Calculations on Mg2Ag5In (Pbam) with r²SCAN yield a permittivity at 633 nm (ε1) of -17 and a permittivity at 633 nm (ε2) of 15.
Calculations on Mg8Sr3Zn3 (Immm) with r²SCAN yield a permittivity at 633 nm (ε1) of -16 and a permittivity at 633 nm (ε2) of 14.
With r²SCAN, we obtain for AuIn6La (P4/mmm) a permittivity at 633 nm (ε1) of -6.4 and a permittivity at 633 nm (ε2) of 30.
With r²SCAN, we obtain for SrIn6Sn4 (P-6m2) a permittivity at 633 nm (ε1) of -22 and a permittivity at 633 nm (ε2) of 27.
With r²SCAN, we obtain for AgBPdPt2 (P4/mmm) a permittivity at 633 nm (ε1) of -13 and a permittivity at 633 nm (ε2) of 27.
Calculations on GaRhRuSc (F-43m) with r²SCAN yield a permittivity at 633 nm (ε1) of 2.1 and a permittivity at 633 nm (ε2) of 18.
With r²SCAN, we obtain for AlIr4La2Si3 (P-4m2) a permittivity at 633 nm (ε1) of 0.53 and a permittivity at 633 nm (ε2) of 14.
With r²SCAN, we obtain for IrRuScSi2 (I-4m2) a permittivity at 633 nm (ε1) of 8.0 and a permittivity at 633 nm (ε2) of 15.